{"compound": "CuGaSSe", "space_group": "No. 9", "method": "PET-OMat-S (machine-learned potential)", "volume [Å³ per atom]": 21}
{"compound": "Ru2Co2Cu3Al7", "space_group": "P4mm", "system": "+1.6% biaxial strain in the (001) plane", "method": "PBE", "density of states within about 0.4 eV of the Fermi level [states/eV per atom]": 0.424, "spin polarisation near the Fermi level [%]": -0.05, "largest spin moment on one atom [μB]": 0.381, "energy relative to the unstrained cell [meV/atom]": 3.589, "mean in-plane stress, positive in tension [GPa]": 2.469}
{"compound": "CdHgBiCl", "space_group": "No. 156", "system": "at 0.5 GPa", "method": "PBE", "lattice constant a [Å]": 4.926, "lattice constant c [Å]": 7.008, "density [g/cm³]": 6.285, "mean distance to the nearest neighbour [Å]": 2.766}
{"compound": "Pb5STe4", "space_group": "I4/mmm", "method": "PET-MAD-S 1.6 (machine-learned potential)", "lowest optical phonon at the zone centre (negative if imaginary) [cm⁻¹]": -103.2}